Relaxed structures from a DFT study of Te on Sb's site at the Sb core of the 90° Shockley partial in AlSb (F-43m)

They can include metastable forms and reference structures, such as a clean host or a free molecule. Learned potentials proposed many of the starting structures, and made any amorphous part.

The host after the guest has left (288 Al and 288 Sb atoms), relaxed in r2SCAN:
576
Lattice="21.3824 -21.4636 0.0156 23.9224 21.4636 -0.0279 0 0 17.4789" pbc="T T T"
Sb 22.241 -18.339 0.017
Al 24.735 -17.424 0.021
Sb 17.028 -14.795 0.01
Sb 24.624 -14.751 0.012
Al 19.56 -13.879 0.014
Al 27.11 -13.808 0.005
Sb 11.954 -11.206 0.011
Sb 19.551 -11.193 0.011
Sb 27.086 -11.149 0.003
Al 22.081 -10.29 0.009
Sb 22.134 -7.61 0.011
Al 32.133 -6.764 0
Al 9.384 -6.685 0.013
Al 17.099 -6.713 0.004
Al 24.661 -6.699 0.009
Sb 32.186 -4.106 -0.005
Sb 39.485 -4.134 0.011
Sb 9.293 -3.996 0.02
Sb 17.233 -4.031 0.004
Sb 24.794 -4.023 0.014
Al 4.184 -3.125 0.011
Al 19.805 -3.144 0.011
Al 27.325 -3.106 0.011
Sb 20.167 -0.481 0.012
Sb 41.451 -0.477 0.048
Sb 27.617 -0.436 0.022
Al 22.709 0.448 0.016
Al 1.245 0.458 0.019
Al 30.152 0.477 0.025
Sb 38.487 3.024 -0.003
Sb 23.022 3.114 0.004
Sb 30.6 3.134 0.002
Sb 15.621 3.254 -0.002
Al 25.562 4.029 0.011
Al 33.196 3.992 -0.013
Al 41.033 3.979 -0.011
Al 18.127 4.067 -0.001
Sb 18.203 6.718 -0.003
Sb 25.687 6.708 0
Sb 33.282 6.684 -0.009
Al 35.847 7.536 -0.013
Al 20.706 7.604 -0.007
Al 28.223 7.601 0.005
Sb 20.733 10.269 -0.01
Sb 28.266 10.286 -0.004
Al 15.737 11.062 -0.014
Al 23.236 11.181 -0.012
Al 30.8 11.174 -0.001
Sb 15.727 13.699 -0.017
Sb 23.198 13.857 -0.017
Sb 30.78 13.864 -0.01
Al 18.19 14.666 -0.009
Al 25.707 14.757 -0.015
Sb 25.594 17.435 -0.021
Al 20.539 18.329 -0.007
Sb 3.808 -0.454 0.08
Al 38.794 0.344 0.072
Al 8.658 0.463 0.084
Al 15.105 0.665 0.291
Al 12.718 0.668 1.449
Sb 13.326 -3.911 2.033
Al 33.956 0.411 1.993
Al 13.266 -6.625 2.122
Sb 35.843 -4.301 2.142
Al 42.809 0.464 2.147
Sb 34.507 3.048 2.144
Sb 11.926 3.172 2.072
Al 7.054 4.098 2.148
Al 9.468 7.65 2.128
Sb 18.464 -18.337 2.189
Al 20.976 -17.425 2.197
Sb 20.859 -14.751 2.194
Sb 28.358 -14.709 2.175
Al 15.738 -13.909 2.198
Al 23.372 -13.848 2.193
Sb 15.749 -11.201 2.188
Sb 23.347 -11.174 2.191
Sb 30.827 -11.164 2.168
Al 10.696 -10.26 2.201
Al 18.288 -10.294 2.198
Al 25.858 -10.258 2.193
Al 33.343 -10.334 2.18
Sb 33.336 -7.689 2.182
Sb 18.343 -7.603 2.204
Sb 25.905 -7.588 2.192
Sb 10.714 -7.539 2.195
Al 35.859 -6.922 2.174
Al 20.889 -6.712 2.2
Al 28.421 -6.686 2.183
Sb 5.5 -3.998 2.204
Sb 21.029 -4.032 2.21
Sb 28.542 -4.014 2.188
Al 38.27 -3.321 2.234
Al 8.026 -3.06 2.24
Al 15.967 -3.095 2.167
Al 23.58 -3.118 2.206
Al 31.066 -3.121 2.178
Sb 31.403 -0.453 2.172
Sb 23.898 -0.45 2.227
Al 19.025 0.443 2.216
Al 5.095 0.471 2.25
Al 26.46 0.467 2.238
Sb 4.599 3.124 2.189
Sb 19.291 3.108 2.187
Sb 26.808 3.134 2.2
Al 37.147 3.871 2.179
Al 21.806 4.019 2.191
Al 29.383 4.013 2.218
Al 14.378 4.15 2.159
Sb 37.124 6.596 2.175
Sb 21.927 6.693 2.18
Sb 29.487 6.702 2.194
Sb 14.444 6.789 2.183
Al 16.968 7.588 2.184
Al 24.442 7.609 2.184
Al 32.045 7.566 2.205
Sb 16.982 10.238 2.185
Sb 24.487 10.288 2.176
Sb 32.085 10.275 2.186
Al 19.48 11.14 2.176
Al 27.007 11.192 2.179
Sb 19.449 13.803 2.175
Sb 26.985 13.876 2.174
Al 21.933 14.735 2.168
Al 29.51 14.779 2.177
Sb 21.82 17.408 2.159
Al 24.303 18.326 2.161
Sb 23.96 20.999 2.161
Sb 16.509 -0.461 2.265
Sb 37.801 -0.696 2.433
Sb 7.701 -0.383 2.412
Sb 35.237 -0.687 4.037
Sb 12.769 -0.416 3.984
Sb 14.514 -7.538 4.342
Al 34.726 -3.313 4.316
Al 12.152 -3.028 4.271
Sb 15.55 3.119 4.323
Sb 38.578 3.074 4.344
Al 41.096 4.023 4.349
Al 10.73 4.135 4.285
Sb 10.716 6.786 4.302
Sb 22.243 -18.329 4.386
Al 24.74 -17.414 4.385
Sb 17.069 -14.761 4.377
Sb 24.629 -14.743 4.379
Al 19.593 -13.86 4.381
Al 27.127 -13.831 4.374
Sb 11.96 -11.205 4.382
Sb 19.573 -11.18 4.378
Sb 27.1 -11.162 4.373
Al 14.486 -10.254 4.364
Al 22.098 -10.281 4.378
Al 29.606 -10.265 4.358
Sb 22.153 -7.604 4.377
Sb 29.635 -7.603 4.365
Al 17.078 -6.678 4.385
Al 24.678 -6.687 4.377
Al 32.149 -6.741 4.363
Al 9.457 -6.569 4.384
Sb 32.199 -4.079 4.372
Sb 39.531 -4.145 4.407
Sb 17.176 -3.986 4.398
Sb 24.826 -4.014 4.379
Sb 9.483 -3.829 4.391
Al 4.159 -3.132 4.378
Al 19.77 -3.126 4.389
Al 27.36 -3.097 4.385
Sb 3.794 -0.459 4.382
Sb 41.719 -0.471 4.367
Sb 27.75 -0.44 4.389
Al 15.273 0.442 4.433
Al 39.208 0.439 4.377
Al 1.255 0.47 4.366
Al 22.682 0.452 4.42
Sb 23.027 3.118 4.378
Sb 30.668 3.081 4.391
Sb 8.234 3.258 4.361
Al 33.288 3.88 4.392
Al 18.06 4 4.365
Al 25.567 4.038 4.38
Sb 33.323 6.606 4.384
Sb 18.174 6.666 4.364
Sb 25.695 6.72 4.368
Al 35.864 7.54 4.364
Al 20.681 7.573 4.363
Al 28.232 7.623 4.37
Al 13.214 7.654 4.364
Sb 20.722 10.242 4.357
Sb 13.211 10.299 4.361
Sb 28.288 10.314 4.362
Al 15.736 11.112 4.366
Al 23.223 11.167 4.36
Al 30.827 11.219 4.362
Sb 15.725 13.757 4.366
Sb 23.191 13.844 4.354
Sb 30.841 13.928 4.356
Al 18.213 14.663 4.373
Al 25.696 14.749 4.355
Sb 25.578 17.426 4.35
Al 20.589 18.311 4.354
Sb 20.12 -0.461 4.458
Al 30.357 0.395 4.488
Al 8.803 0.672 4.668
Al 11.18 0.664 5.813
Sb 15.768 -11.174 6.546
Sb 30.841 -11.155 6.54
Al 13.261 -6.623 6.546
Sb 13.316 -3.907 6.539
Sb 11.908 3.173 6.451
Al 37.262 3.949 6.549
Al 14.401 4.054 6.516
Sb 14.431 6.717 6.533
Sb 21.918 6.685 6.549
Sb 29.489 6.707 6.548
Sb 37.181 6.652 6.544
Al 16.946 7.568 6.543
Al 24.434 7.603 6.548
Al 32.047 7.568 6.544
Al 9.478 7.651 6.5
Sb 16.977 10.222 6.542
Sb 24.481 10.282 6.544
Sb 32.086 10.276 6.541
Al 19.481 11.116 6.545
Al 27.001 11.185 6.543
Sb 19.465 13.775 6.543
Sb 26.975 13.866 6.54
Al 21.942 14.733 6.544
Al 29.498 14.761 6.533
Sb 21.841 17.409 6.542
Al 24.322 18.334 6.546
Sb 18.466 -18.331 6.577
Al 20.979 -17.424 6.578
Sb 20.866 -14.748 6.571
Sb 28.36 -14.699 6.573
Al 15.781 -13.87 6.561
Al 23.378 -13.848 6.568
Sb 23.352 -11.172 6.564
Al 10.695 -10.26 6.563
Al 18.307 -10.283 6.56
Al 25.862 -10.255 6.555
Al 33.35 -10.291 6.557
Sb 18.358 -7.599 6.555
Sb 25.912 -7.584 6.559
Sb 33.353 -7.64 6.558
Sb 10.712 -7.541 6.565
Al 35.868 -6.82 6.558
Al 20.902 -6.709 6.559
Al 28.431 -6.682 6.553
Sb 35.856 -4.17 6.558
Sb 5.476 -4.021 6.556
Sb 21.043 -4.033 6.557
Sb 28.57 -4.016 6.559
Al 38.29 -3.182 6.556
Al 7.996 -3.083 6.559
Al 15.931 -3.064 6.605
Al 23.594 -3.118 6.561
Al 31.077 -3.05 6.558
Sb 23.953 -0.455 6.569
Sb 31.795 -0.495 6.557
Sb 38.099 -0.495 6.554
Al 18.831 0.441 6.631
Al 35.518 0.372 6.558
Al 4.911 0.477 6.6
Al 26.507 0.462 6.56
Al 42.88 0.477 6.562
Sb 34.725 2.984 6.552
Sb 4.591 3.144 6.562
Sb 19.262 3.095 6.554
Sb 26.822 3.135 6.555
Al 21.787 4.009 6.553
Al 29.396 4.018 6.552
Al 7.061 4.106 6.573
Sb 24.036 21.015 6.56
Sb 7.415 -0.451 6.664
Sb 16.217 -0.391 6.774
Sb 11.145 -0.442 8.341
Al 11.815 -3.055 8.634
Al 30.356 0.394 8.629
Al 10.739 4.12 8.643
Al 27.116 -13.801 8.747
Sb 11.958 -11.202 8.75
Sb 27.095 -11.14 8.744
Al 14.494 -10.285 8.735
Al 22.096 -10.276 8.748
Al 29.607 -10.262 8.727
Sb 14.544 -7.585 8.71
Sb 22.147 -7.598 8.749
Sb 29.637 -7.6 8.738
Al 17.1 -6.709 8.744
Al 24.675 -6.689 8.745
Al 32.15 -6.735 8.749
Sb 32.202 -4.074 8.744
Sb 39.527 -4.15 8.705
Sb 17.232 -4.029 8.742
Sb 24.818 -4.014 8.747
Al 19.805 -3.143 8.746
Al 27.354 -3.096 8.733
Sb 20.166 -0.48 8.742
Sb 27.746 -0.439 8.734
Al 39.205 0.441 8.73
Al 22.706 0.45 8.733
Sb 8.291 3.141 8.731
Sb 23.021 3.117 8.735
Sb 30.666 3.081 8.715
Sb 15.618 3.253 8.736
Al 33.287 3.881 8.71
Al 25.561 4.032 8.728
Al 41.096 4.029 8.745
Al 18.122 4.068 8.736
Sb 33.322 6.607 8.709
Sb 18.201 6.719 8.73
Sb 25.684 6.711 8.731
Sb 10.706 6.771 8.684
Al 35.861 7.542 8.722
Al 13.214 7.624 8.714
Al 20.705 7.602 8.735
Al 28.22 7.605 8.727
Sb 13.21 10.276 8.717
Sb 20.736 10.264 8.734
Sb 28.265 10.29 8.728
Al 15.732 11.101 8.72
Al 23.236 11.181 8.731
Al 30.799 11.176 8.723
Sb 15.722 13.749 8.719
Sb 23.204 13.856 8.732
Sb 30.777 13.867 8.723
Al 18.209 14.657 8.712
Al 25.71 14.759 8.731
Sb 25.601 17.437 8.734
Al 20.584 18.308 8.727
Sb 22.241 -18.332 8.772
Al 24.737 -17.42 8.768
Sb 17.066 -14.754 8.755
Sb 24.63 -14.746 8.756
Al 19.591 -13.854 8.757
Sb 19.569 -11.172 8.751
Al 9.382 -6.684 8.752
Sb 9.289 -3.995 8.76
Al 34.73 -3.312 8.801
Al 4.189 -3.122 8.76
Sb 41.713 -0.474 8.75
Sb 3.827 -0.45 8.841
Al 1.276 0.469 8.805
Al 8.649 0.464 8.826
Sb 38.579 3.076 8.755
Al 15.099 0.664 9.032
Sb 35.244 -0.688 9.081
Al 12.715 0.668 10.185
Sb 37.805 -0.697 10.676
Sb 13.325 -3.91 10.771
Sb 11.925 3.173 10.809
Sb 20.859 -14.751 10.943
Sb 28.357 -14.709 10.916
Al 15.738 -13.909 10.938
Al 23.372 -13.848 10.938
Sb 15.749 -11.201 10.93
Sb 23.347 -11.174 10.933
Sb 30.828 -11.164 10.91
Al 10.696 -10.26 10.937
Al 18.289 -10.294 10.938
Al 25.858 -10.258 10.932
Al 33.343 -10.334 10.921
Sb 33.336 -7.689 10.927
Sb 18.342 -7.603 10.944
Sb 25.905 -7.588 10.93
Sb 10.714 -7.539 10.933
Al 35.86 -6.923 10.941
Al 20.889 -6.712 10.936
Al 28.421 -6.686 10.922
Al 13.266 -6.624 10.862
Sb 21.029 -4.032 10.944
Sb 28.543 -4.014 10.925
Al 38.271 -3.323 10.879
Al 15.967 -3.095 10.905
Al 23.58 -3.118 10.929
Al 31.066 -3.121 10.938
Sb 23.899 -0.45 10.932
Sb 31.406 -0.453 10.945
Al 19.025 0.443 10.948
Al 26.46 0.467 10.894
Sb 4.599 3.124 10.936
Sb 19.291 3.108 10.921
Sb 26.808 3.134 10.909
Al 37.146 3.872 10.918
Al 21.806 4.019 10.925
Al 29.383 4.012 10.889
Al 7.054 4.097 10.891
Al 14.378 4.15 10.896
Sb 37.124 6.597 10.91
Sb 21.927 6.693 10.921
Sb 29.487 6.702 10.903
Sb 14.444 6.789 10.918
Al 9.468 7.649 10.869
Al 16.968 7.588 10.914
Al 24.442 7.608 10.918
Al 32.045 7.566 10.89
Sb 16.982 10.238 10.907
Sb 24.486 10.288 10.918
Sb 32.085 10.275 10.9
Al 19.48 11.14 10.915
Al 27.007 11.192 10.915
Sb 19.449 13.803 10.911
Sb 26.985 13.876 10.918
Al 21.933 14.734 10.916
Al 29.509 14.779 10.916
Sb 21.82 17.408 10.92
Al 24.303 18.326 10.917
Sb 23.961 21 10.943
Sb 18.464 -18.337 10.96
Al 20.976 -17.424 10.958
Sb 35.843 -4.302 10.974
Sb 5.499 -3.999 10.951
Al 8.025 -3.061 10.984
Sb 16.51 -0.461 11.001
Al 5.094 0.471 11.016
Al 42.81 0.464 10.965
Sb 34.507 3.047 10.958
Al 33.962 0.409 11.122
Sb 7.7 -0.384 11.159
Sb 12.773 -0.414 12.722
Al 12.154 -3.027 13.01
Al 38.798 0.344 13.036
Al 10.731 4.129 13.023
Sb 10.714 6.779 13.041
Sb 22.243 -18.336 13.141
Al 24.739 -17.418 13.132
Sb 17.031 -14.802 13.122
Sb 24.624 -14.748 13.122
Al 19.562 -13.885 13.124
Al 27.122 -13.838 13.115
Sb 11.957 -11.209 13.121
Sb 19.555 -11.201 13.118
Sb 27.091 -11.17 13.113
Al 14.481 -10.259 13.106
Al 22.083 -10.295 13.117
Al 29.596 -10.277 13.099
Sb 22.14 -7.616 13.116
Sb 29.618 -7.616 13.108
Sb 14.513 -7.542 13.082
Al 32.133 -6.769 13.112
Al 17.076 -6.681 13.125
Al 24.663 -6.697 13.112
Al 9.459 -6.57 13.123
Sb 32.184 -4.109 13.121
Sb 39.491 -4.131 13.102
Sb 17.176 -3.988 13.136
Sb 24.802 -4.023 13.113
Sb 9.486 -3.831 13.131
Al 34.69 -3.289 13.142
Al 4.153 -3.135 13.127
Al 19.77 -3.127 13.124
Al 27.331 -3.107 13.106
Sb 3.773 -0.464 13.144
Sb 41.457 -0.475 13.069
Sb 27.624 -0.438 13.101
Al 22.684 0.45 13.136
Al 30.156 0.478 13.092
Sb 38.486 3.025 13.1
Sb 15.553 3.12 13.06
Sb 23.028 3.115 13.109
Sb 30.601 3.134 13.104
Sb 8.236 3.253 13.101
Al 18.065 3.999 13.101
Al 25.568 4.034 13.098
Al 33.197 3.991 13.115
Al 41.034 3.973 13.105
Sb 18.176 6.665 13.097
Sb 25.697 6.716 13.099
Sb 33.284 6.682 13.102
Al 35.849 7.534 13.098
Al 13.213 7.642 13.101
Al 20.683 7.575 13.105
Al 28.234 7.618 13.091
Sb 20.719 10.247 13.101
Sb 13.208 10.283 13.098
Sb 28.29 10.309 13.094
Al 15.741 11.073 13.101
Al 23.222 11.167 13.103
Al 30.827 11.216 13.085
Sb 15.73 13.708 13.103
Sb 23.185 13.844 13.104
Sb 30.843 13.925 13.089
Al 18.194 14.67 13.095
Al 25.692 14.747 13.101
Sb 25.57 17.424 13.105
Al 20.545 18.331 13.089
Sb 20.123 -0.462 13.188
Al 15.278 0.443 13.171
Al 1.225 0.459 13.152
Sb 35.085 -0.668 13.28
Al 8.809 0.669 13.409
Al 11.186 0.663 14.553
Sb 11.912 3.171 15.19
Al 9.472 7.633 15.239
Sb 18.432 -18.358 15.317
Al 20.953 -17.443 15.317
Sb 20.843 -14.767 15.31
Sb 28.354 -14.709 15.313
Al 15.72 -13.927 15.301
Al 23.359 -13.862 15.308
Sb 15.741 -11.217 15.286
Sb 23.337 -11.185 15.303
Sb 30.824 -11.178 15.279
Al 10.696 -10.259 15.302
Al 18.282 -10.31 15.3
Al 25.847 -10.268 15.294
Al 33.335 -10.335 15.297
Sb 33.326 -7.694 15.297
Sb 18.344 -7.62 15.295
Sb 25.89 -7.597 15.299
Sb 10.714 -7.541 15.305
Al 35.851 -6.937 15.299
Al 20.888 -6.723 15.299
Al 28.406 -6.699 15.293
Al 13.263 -6.622 15.285
Sb 35.816 -4.318 15.298
Sb 5.48 -4.03 15.295
Sb 21.03 -4.044 15.296
Sb 28.513 -4.027 15.299
Sb 13.321 -3.906 15.277
Al 38.227 -3.307 15.294
Al 7.999 -3.088 15.298
Al 15.935 -3.063 15.345
Al 23.579 -3.128 15.3
Al 31.03 -3.141 15.298
Sb 37.754 -0.678 15.291
Sb 23.911 -0.461 15.308
Sb 31.275 -0.47 15.298
Al 33.805 0.373 15.3
Al 42.664 0.428 15.301
Al 4.921 0.473 15.339
Al 26.443 0.476 15.299
Sb 34.443 3.019 15.292
Sb 4.596 3.138 15.301
Sb 19.268 3.096 15.294
Sb 26.792 3.142 15.294
Al 37.09 3.826 15.288
Al 21.795 4.004 15.293
Al 29.351 4.042 15.292
Al 7.064 4.1 15.313
Al 14.406 4.051 15.255
Sb 37.107 6.565 15.283
Sb 14.433 6.712 15.272
Sb 21.922 6.682 15.289
Sb 29.475 6.724 15.288
Al 16.952 7.554 15.283
Al 24.442 7.595 15.287
Al 32.023 7.609 15.284
Sb 16.982 10.204 15.282
Sb 24.484 10.275 15.284
Sb 32.077 10.304 15.281
Al 19.473 11.132 15.284
Al 27.006 11.174 15.282
Sb 19.442 13.799 15.283
Sb 26.978 13.857 15.279
Al 21.921 14.746 15.283
Al 29.502 14.751 15.273
Sb 21.798 17.425 15.282
Al 24.286 18.337 15.285
Sb 23.889 21.007 15.299
Sb 7.423 -0.456 15.405
Al 18.843 0.442 15.37
Sb 16.226 -0.389 15.513
Sb 11.153 -0.443 17.081
Sb 35.085 -0.665 17.321
Sb 14.543 -7.589 17.448
Al 11.82 -3.056 17.373
Al 10.741 4.115 17.383
Sb 10.705 6.765 17.423
Al 14.489 -10.29 17.472
Al 29.597 -10.274 17.464
Sb 29.619 -7.613 17.474
Al 34.691 -3.286 17.453
Sb 8.294 3.138 17.471
Al 13.213 7.612 17.456
Sb 13.208 10.26 17.459
